First-principles data

| compound | space group | system | functional | remark | defect formation enthalpy ΔH_f [eV] |
|---|---|---|---|---|---|
| TiCo2Pt | P4/mmm, No. 123 | V_Ti^× center, 32-atom supercell, referenced to the pure elements | r2SCAN | doubtful: the cells may be in different spin or electronic states, so their differences needn't come from the stated change | 1.20 |
| CuSnBi | F-43m, No. 216 | Bi_Cu^× center, 24-atom supercell, referenced to the pure elements | PET-OMAD-S (machine-learned potential) | - | 1.14 |